First-principles data

Within HSE, Mg2PdAl in P4/mmm (-2.4% uniaxial strain along [100]) is found to have a calculated bandgap energy of 0.00 eV.
tetragonal Ba$_2$F$_6$Fe in I4/mmm, #139 (spins alternating (001) planes) was studied in r²SCAN, where its calculated bandgap energy equals 0.99 eV.
Within r²SCAN, orthorhombic HgPt$_4$Zn$_3$Zr$_8$ in Immm, #71 (+1.5% biaxial strain in the (001) plane) is found to have a calculated bandgap energy of 0.00 eV.
Within DD-PBE0, monoclinic Br$_2$Pb$_3$Te$_2$ in C2/m, #12 is found to have a calculated bandgap energy of 1.46 eV.
Within SCAN, monoclinic BiInLaSe$_4$Tl in P2/m, #10 is found to have a calculated bandgap energy of 0.40 eV.
YScAlIn3Te6 in C2 (C2 order with 53% unlike pairs) was studied in HSE (remark: doubtful: the gap is so narrow that the bands may be crossed or inverted), where its calculated bandgap energy equals 0.10 eV.
Within r²SCAN+rVV10+SOC, orthorhombic Ir$_5$Ta$_3$Ti$_3$W in Cmm2, #35 (at 5 GPa) is found to have a calculated bandgap energy of 0.00 eV.
Within HSE12s+SOC, Ir4Al5 in P-1 is found to have a calculated bandgap energy of 0.00 eV.
MgIn2SiO6 in R-3 was studied in HSE, where its calculated bandgap energy equals 3.81 eV.
chalcopyrite cadmium germanium phosphide in I$\bar{4}$2d, #122 (I-42d order) was studied in HSE, where its calculated bandgap energy equals 1.79 eV. As measured, CdGeP2 (chalcopyrite, I-42d) has a band gap of 1.8 eV (298 K).
tetragonal CoCr$_2$Ge in P4/mmm, #123 was studied in PBEsol+DMFT, where its calculated bandgap energy equals 0.00 eV.
ThSi2-type YSi2 in I41/amd (+1.2% biaxial strain in the (001) plane) was studied in GGA-PBEsol, where its calculated bandgap energy equals 0.00 eV. Measurements on unstrained YSi2 (phase not stated) find a band gap of 0 eV (metallic, no gap).
Co3AgAl4 in P4/mmm (at 6 GPa) was studied in HLE17, where its calculated bandgap energy equals 0.00 eV.
Within PBE0, tetragonal AsCa$_2$H in P4/nmm, #129 (on the lattice of Ca2SbH) is found to have a calculated bandgap energy of 2.11 eV.
Within GW (G₀W₀@r²SCAN), monoclinic germanium disulfide (GeS$_2$) in P2$_1$/c, #14 is found to have a calculated bandgap energy of 3.99 eV. Measurements on GeS2 (amorphous) find an optical gap of 3.07 eV.
Within PBEsol0, triclinic AlFe$_3$InSi$_3$ in P$\bar{1}$, #2 (-1% biaxial strain in the (001) plane) (remark: doubtful) is found to have a calculated bandgap energy of 1.38 eV.
trigonal Nb$_5$W$_4$ in P$\bar{3}$m1, #164 was studied in N12-SX, where its calculated bandgap energy equals 0.00 eV.
MgZrN2 in I41/amd was studied in HSE, where its calculated bandgap energy equals 1.59 eV.
tetragonal CoPd in P4/nmm, #129 was studied in HISS, where its calculated bandgap energy equals 0.00 eV. In experiments on Pd0.5Co0.5 (alloy), the band gap is 0 eV (metallic, no gap).
Within r²SCAN, rhombohedral Hf$_3$O$_{10}$V$_2$ in R$\bar{3}$m, #166 is found to have a calculated bandgap energy of 0.00 eV.
orthorhombic CdHg$_4$SSe$_3$Te in C222$_1$, #20 (-1% biaxial strain in the (010) plane) was studied in HSEsol, where its calculated bandgap energy equals 0.00 eV.
Within HSEsol, monoclinic AlAsB$_3$P$_3$ in Cm, #8 is found to have a calculated bandgap energy of 1.15 eV.
tetragonal Cd$_2$Nb$_5$ in I4/mmm, #139 (on the lattice of Nb5Au2) was studied in r²SCAN, where its calculated bandgap energy equals 0.00 eV.
Au2ZnGa3 in Pn-3m was studied in HSE, where its calculated bandgap energy equals 0.00 eV.